Simulation summary

## reaction Ru(cymene)(chd)* → Ru(cymene)* + chd* on Ru(10-15), chd: 1,3-cyclohexadiene, cymene: p-cymene
r2SCAN+rVV10//rev-vdW-DF2 results
remark: the same calculation in rev-vdW-DF2 missed its lab check
forward barrier Ea,fwd, referenced to the adsorbed reactant: 0.54 eV
transition-state energy referenced to the vapor-phase reactant: -5.86 eV